DFT results

## Ni8P (space group I4/mmm)
HSE results
calculated VBM–CBM gap: 0.00 eV

## CsKPdH2 (space group I4mm), neutral K-on-Cs antisite, 25-atom cell, from the pure elements
GGA-PBEsol results
formation enthalpy: -0.10 eV

## AgRb2S4Ta (space group Fddd), (010) face, 10.1 Å thick film
GGA-PBEsol results
CBM depth below vacuum: 3.20 eV

## Al6CuTi (space group Cmmm), neutral antisite Cu on the Ti sublattice (CuTi), 32-site supercell, all Δμ = 0 relative to the elemental phases
GGA-PBEsol results
formation enthalpy: 1.64 eV

## Ba2SiS4 (space group P21/m), neutral Si vacancy, 28-atom cell, from the pure elements
HSE results
remark: doubtful: it includes the strain energy of another functional's geometry
formation enthalpy: 4.69 eV

## MnPd4Ti3 (space group P4/mmm)
GGA-PBEsol results
lattice parameter a: 3.087 Å
unit cell dimension c: 12.09 Å

## CaGe2MnO7 (space group C2)
PBEsol+DMFT results
maximum long-time d-shell magnetic moment in the paramagnetic phase: 2.968 Bohr magnetons
largest instantaneous d-electron local moment: 3.160 Bohr magnetons

## LaO2SbY (space group I4mm), C on the O site (CO), site fraction 1/10
r²SCAN+D3(BJ)-ATM results
average DOS within approximately ±0.4 eV of the Fermi level: 0.335 states/eV per atom

## CdMgTe3Zn (space group Cm), (010) face, 4.5 Å thick film
r²SCAN results
CBM depth below vacuum: 2.97 eV

## PdSiTi (space group P-62m)
r²SCAN+SOC results
cell volume per atom: 14.8 A^3/atom

## CoCuScSn (space group F-43m), neutral antisite Co on the Cu sublattice (CoCu), 32-atom host supercell
r²SCAN results
spin polarisation near the Fermi level: -47.60 %
net spin magnetic moment per cell: 12.28 Bohr magnetons
highest spin moment of any atom: 1.593 Bohr magnetons

## Cu4NaS4 (space group P-3m1), (11-20) face, 3.8 Å thick film
r²SCAN results
average DOS within approximately ±0.2 eV of the Fermi level: 0.239 states/eV per atom

## Rh3Ti (space group Pm-3m), Pt on the Ti site (PtTi), site fraction 1/8
BEEF-vdW results
ΔE_sub: 2.50 eV

## NiPtSe4 (space group P1)
GGA-PBEsol results
calculated VBM–CBM gap: 0.00 eV

## Br2CuLi4N (space group Immm), (100) face, 7.3 Å thick film
r²SCAN results
CBM depth below vacuum: 2.81 eV

## CF2Sc2 MXene (space group P-3m1)
BEEF-vdW results
cell volume per atom: 13.5 A^3/atom